Simulation summary

compound  symmetry  functional  theoretical density [g/cm^3]  decomposition energy (negative if stable) [meV atom⁻¹]  crystal binding energy relative to isolated atoms [eV atom⁻¹]
Ag2AsCuO4  P1, #1  DFT-r2SCAN  6.44  70  3.72